Simulation summary

Cs$_{2}$Cd$_{2}$SnTe$_{4}$ in C2/m by SevenNet-l3i5 (machine-learned potential) → minimum optical phonon frequency ω$_{min}$ at the Γ point (imaginary modes negative) -32.60 cm-1
LaMn$_{2}$SiN in Cmcm by PET-OMat-S (machine-learned potential) (remark: not the ground state) → minimum optical phonon frequency ω$_{min}$ at the Γ point (imaginary modes negative) 116.9 cm-1
Sc$_{2}$CrC$_{2}$ in C2/m by PBEsol → minimum optical phonon frequency ω$_{min}$ at the Γ point (imaginary modes negative) 170.1 cm-1
Cd$_{2}$SnGeAs$_{4}$ in I$\bar{4}$2m by PBEsol → minimum optical phonon frequency ω$_{min}$ at the Γ point (imaginary modes negative) 42.06 cm-1
NbAuAl in P6$_{3}$/mmc by MACE-MPA-0 (machine-learned potential) → minimum optical phonon frequency ω$_{min}$ at the Γ point (imaginary modes negative) 82.21 cm-1
Sc$_{5}$HfZn$_{6}$ in Cmmm by PET-OMat-S (machine-learned potential) → minimum optical phonon frequency ω$_{min}$ at the Γ point (imaginary modes negative) 56.76 cm-1
Ag$_{3}$BrI$_{2}$ in Imm2 by PET-OMAD-S (machine-learned potential) → minimum optical phonon frequency ω$_{min}$ at the Γ point (imaginary modes negative) 19.65 cm-1
ZnSiO3 in Pnc2 by PBEsol → minimum optical phonon frequency ω$_{min}$ at the Γ point (imaginary modes negative) 113.6 cm-1
CaTi$_{2}$Ga$_{4}$ in I4/mmm by PET-OMat-S (machine-learned potential) → minimum optical phonon frequency ω$_{min}$ at the Γ point (imaginary modes negative) 105.4 cm-1
Pd2Au5Ag2 in C2/m by PET-OMAD-S (machine-learned potential) → minimum optical phonon frequency ω$_{min}$ at the Γ point (imaginary modes negative) 58.03 cm-1
CaFePN in P4/nmm by PBEsol → minimum optical phonon frequency ω$_{min}$ at the Γ point (imaginary modes negative) 158.8 cm-1
PdGa$_{3}$Sn in P2$_{1}$/m by PBEsol → minimum optical phonon frequency ω$_{min}$ at the Γ point (imaginary modes negative) 25.19 cm-1
Nb2Ru3Al in P4/mmm by PET-OMat-S (machine-learned potential) → minimum optical phonon frequency ω$_{min}$ at the Γ point (imaginary modes negative) 96.75 cm-1
V$_{9}$Cu in Cmmm by MACE-MPA-0 (machine-learned potential) → minimum optical phonon frequency ω$_{min}$ at the Γ point (imaginary modes negative) 31.85 cm-1
Pd$_{3}$Au$_{8}$ in C2/m by PBEsol → minimum optical phonon frequency ω$_{min}$ at the Γ point (imaginary modes negative) 47.45 cm-1
Ta$_{5}$W$_{4}$ in I4/mmm by EAM (force field) → minimum optical phonon frequency ω$_{min}$ at the Γ point (imaginary modes negative) 75.41 cm-1
Cs$_{2}$RbMnO$_{4}$ in Imm2 by MACE-MPA-0 (machine-learned potential) → minimum optical phonon frequency ω$_{min}$ at the Γ point (imaginary modes negative) 34.71 cm-1
FePt$_{4}$Zn in P4/mmm by PBEsol → minimum optical phonon frequency ω$_{min}$ at the Γ point (imaginary modes negative) 58.23 cm-1
Ca$_{2}$AgAuAs$_{2}$ in P$\bar{6}$m2 by PBEsol → minimum optical phonon frequency ω$_{min}$ at the Γ point (imaginary modes negative) -41.54 cm-1
SrGeF$_{6}$ in Fm$\bar{3}$m by PET-MAD-S 1.6 (machine-learned potential) → minimum optical phonon frequency ω$_{min}$ at the Γ point (imaginary modes negative) -34.09 cm-1
ThPo2Br2 in C2/m by PET-MAD-S 1.6 (machine-learned potential) → minimum optical phonon frequency ω$_{min}$ at the Γ point (imaginary modes negative) 41.19 cm-1
VCo3Ni4 in I4/mmm by MACE-MPA-0 (machine-learned potential) → minimum optical phonon frequency ω$_{min}$ at the Γ point (imaginary modes negative) 137.1 cm-1
Sc$_{2}$Ni$_{3}$Si in P6$_{3}$/mmc by PBEsol → minimum optical phonon frequency ω$_{min}$ at the Γ point (imaginary modes negative) 114.6 cm-1
MgPbSnSe$_{3}$ in P3m1 by PBEsol → minimum optical phonon frequency ω$_{min}$ at the Γ point (imaginary modes negative) 55.74 cm-1
NaGeP in P6$_{3}$mc by PBEsol → minimum optical phonon frequency ω$_{min}$ at the Γ point (imaginary modes negative) 48.49 cm-1
NaOsO3 in Pnma by MACE-MPA-0 (machine-learned potential) → minimum optical phonon frequency ω$_{min}$ at the Γ point (imaginary modes negative) 79.69 cm-1
Mo$_{2}$SSe$_{2}$Te in C2/m by PET-MAD-S 1.6+D3(BJ) (machine-learned potential) → minimum optical phonon frequency ω$_{min}$ at the Γ point (imaginary modes negative) 18.50 cm-1
W$_{2}$CoNi in C2/m by PBEsol → minimum optical phonon frequency ω$_{min}$ at the Γ point (imaginary modes negative) 105.7 cm-1
Rb4Au2O in C2/m by SevenNet-l3i5 (machine-learned potential) → minimum optical phonon frequency ω$_{min}$ at the Γ point (imaginary modes negative) 34.09 cm-1
ScRuNiSi$_{2}$ in I$\bar{4}$m2 by SevenNet-0 (machine-learned potential) → minimum optical phonon frequency ω$_{min}$ at the Γ point (imaginary modes negative) 116.0 cm-1
Sb$_{2}$SeTe$_{2}$ in P$\bar{1}$ by PET-OMAD-S+D3(BJ) (machine-learned potential) → minimum optical phonon frequency ω$_{min}$ at the Γ point (imaginary modes negative) 38.23 cm-1
Mn3FeNi2 in P4/mmm by PBEsol → minimum optical phonon frequency ω$_{min}$ at the Γ point (imaginary modes negative) 147.1 cm-1